Computed values

Ga3PdSc4 (space group Pmm2), Ta on the Sc site (next to 7 Ga), 1 in 16 by HSE06 hybrid DFT → average DOS within approximately ±0.4 eV of the Fermi level 0.545 states/eV per atom
TiZrHfN3 (space group P-6m2), O on the N site (next to 3 Hf, 2 N and 3 Ti), 1 in 24 by r2SCAN meta-GGA → average DOS within approximately ±0.4 eV of the Fermi level 0.293 states/eV per atom
Sn4In2PdSr2 (space group I4/mmm) by r2SCAN meta-GGA → average DOS within approximately ±0.4 eV of the Fermi level 0.466 states/eV per atom
Ti3C2As (space group P6_3/mmc), neutral As self-interstitial, 48-atom cell by r2SCAN meta-GGA → average DOS within approximately ±0.4 eV of the Fermi level 0.361 states/eV per atom
SnGe3Si10 (space group R3m), P substituting for Si (site 7 of 10), 1 in 30 by DFT (PBEsol) → average DOS within approximately ±0.4 eV of the Fermi level 0.160 states/eV per atom
FeNi4Zn3 (space group P4/mmm), Ag substituting for Ni (next to 4 Fe, 4 Ni and 4 Zn), 25% Ag by LDA (VWN) → average DOS within approximately ±0.4 eV of the Fermi level 0.550 states/eV per atom, spin polarization near EF -32.69 %, total spin moment ms of the cell 3.02 Bohr magnetons, largest on-site spin moment 2.686 Bohr magnetons
Ni8Cu3 (space group C2/m), neutral N interstitial, 33-atom cell by N12 → average DOS within approximately ±0.4 eV of the Fermi level 1.367 states/eV per atom, spin polarization near EF -30.75 %, total spin moment ms of the cell 6.997 Bohr magnetons, largest on-site spin moment 0.487 Bohr magnetons
MnFe2Cd (space group P4/mmm), Mg substituting for Mn, 1 in 8 by DFT (PBEsol) → average DOS within approximately ±0.4 eV of the Fermi level 0.980 states/eV per atom, spin polarization near EF -38.88 %, total spin moment ms of the cell 62.45 Bohr magnetons, largest on-site spin moment 3.393 Bohr magnetons
IrBa2O4 (space group I4/mmm), Sn on the Ir site, 1 in 5 by r²SCAN+SOC → average DOS within approximately ±0.4 eV of the Fermi level 0.344 states/eV per atom
Zn2Ag10Ba (space group P-1) by r2SCAN meta-GGA → average DOS within approximately ±0.4 eV of the Fermi level 0.316 states/eV per atom
InAu2Ni (space group P4/mmm), Pt on the Au site, 1 in 16 by vdW-DF3-opt2 → average DOS within approximately ±0.4 eV of the Fermi level 0.462 states/eV per atom
PtMo3Se3STe4 (space group Cm) by DFT (PBEsol) → average DOS within approximately ±0.4 eV of the Fermi level 0.371 states/eV per atom, mixing enthalpy with respect to R3m Mo3PtS4Te4 and R3m Mo3PtSe4Te4 1.464 meV per atom
AlTi2N (space group P6_3/mmc), F on the N site, 1 in 8 by r2SCAN meta-GGA → average DOS within approximately ±0.4 eV of the Fermi level 0.447 states/eV per atom
HfInN2 (space group P4/nmm) by BEEF-vdW → average DOS within approximately ±0.4 eV of the Fermi level 0.185 states/eV per atom
Zn2Ni3Mn (space group P4/mmm), In on the Zn site, 1 in 8 by r2SCAN meta-GGA → average DOS within approximately ±0.4 eV of the Fermi level 0.432 states/eV per atom, spin polarization near EF -19.69 %, total spin moment ms of the cell 21.07 Bohr magnetons, largest on-site spin moment 3.801 Bohr magnetons
AgCuBrCl3 (space group P1) by rev-vdW-DF2 → average DOS within approximately ±0.4 eV of the Fermi level 0.629 states/eV per atom
Rh2SrP2 (space group I4/mmm), S on the P site, 1 in 10 by HSE06 hybrid DFT → average DOS within approximately ±0.4 eV of the Fermi level 0.309 states/eV per atom
La6Sn3O2 (space group I4/mmm) by BEEF-vdW → average DOS within approximately ±0.4 eV of the Fermi level 0.597 states/eV per atom
Al2Co3Nb (space group P4/mmm), Ga on the Al site, 1 in 8 by HSE06 hybrid DFT → average DOS within approximately ±0.4 eV of the Fermi level 0.351 states/eV per atom
Ag3Ca4Ge (space group R-3m), Bi on the Ge site, 1 in 4 by r²SCAN+SOC → average DOS within approximately ±0.4 eV of the Fermi level 0.436 states/eV per atom
AlYMgGe2 (space group P3m1), Li on the Mg site, 11.1% Li by optB88-vdW → average DOS within approximately ±0.4 eV of the Fermi level 0.164 states/eV per atom
Ge5S6 (space group C2/m) by mBEEF → average DOS within approximately ±0.4 eV of the Fermi level 0.319 states/eV per atom
Cu2NiBa (space group R3m) by SOGGA → average DOS within approximately ±0.4 eV of the Fermi level 0.602 states/eV per atom
MgLa3Pt2AuIn2 (space group Amm2), Ag substituting for In, 1 in 8 by r²SCAN+D3(BJ)-ATM → average DOS within approximately ±0.4 eV of the Fermi level 0.605 states/eV per atom